Computed values

With rSCAN, we obtain for monoclinic Al₄Co₄NbTi₂W in #8 a density of states within about 0.4 eV of the Fermi level of 0.635 states/eV per atom. With PBEsol, we obtain for La3Cu4Si4 in I-43m a density of states within about 0.4 eV of the Fermi level of 0.530 states/eV per atom. With EV93, we obtain for monoclinic Nb₂PdTa₈ in #12 (+1.6% uniaxial strain along [010], other dimensions held) a density of states within about 0.4 eV of the Fermi level of 0.989 states/eV per atom. Calculations on orthorhombic AsHf₆P₃Sc₂ in #38 with TM yield a density of states within about 0.4 eV of the Fermi level of 0.631 states/eV per atom. Calculations on monoclinic MoO₄Pt in #13 (on the lattice of NiMoO4) with optB88-vdW yield a density of states within about 0.4 eV of the Fermi level of 0.268 states/eV per atom. With HSE06+D3(BJ), we obtain for monoclinic Hf₂S₅Te₃Zr₂ in #6 (-3.6% uniaxial strain along [001]) a density of states within about 0.4 eV of the Fermi level of 0.085 states/eV per atom. With r²SCAN, we obtain for monoclinic Al₅Co₆Ga₃ in #6 (Pm order with 58% unlike pairs) a density of states within about 0.4 eV of the Fermi level of 0.664 states/eV per atom and an energy relative to the Pm order with 75% unlike pairs of 2.452 meV/atom. With PBEsol, we obtain for monoclinic Cu₂GeS₃ in #8 a density of states within about 0.4 eV of the Fermi level of 0.364 states/eV per atom. With MGGAC, we obtain for FeRh2Ge in I4/mmm (spins up-up-down) a density of states within about 0.4 eV of the Fermi level of 0.467 states/eV per atom, a spin polarisation near the Fermi level of -9.61 % and a largest spin moment on one atom of 3.344 μB. With r²SCAN, we obtain for Hf3O5 in C2/c (remark: doubtful: the average over energy may be far from the value at the Fermi level itself, and can even change the other way) a density of states within about 0.4 eV of the Fermi level of 0.215 states/eV per atom. With mBEEF, we obtain for orthorhombic CrNi₂Rh in #22 (-1.2% biaxial strain in the (001) plane) a density of states within about 0.4 eV of the Fermi level of 0.993 states/eV per atom, a spin polarisation near the Fermi level of -16.00 % and a largest spin moment on one atom of 2.908 μB. With rMGGAC, we obtain for trigonal Cr₃Hf₂N₆Nb in #156 (at 7.5 GPa) a density of states within about 0.4 eV of the Fermi level of 0.218 states/eV per atom, a spin polarisation near the Fermi level of -28.53 % and a largest spin moment on one atom of 2.590 μB.